Crystal	Symmetry	Functional	Result
CuZrSbO5	P1	r2SCAN+rVV10	computed band gap Eg 0.00 eV
AcBN2	P-1	r2SCAN+rVV10	modulus of rigidity 58 GPa; E 150 GPa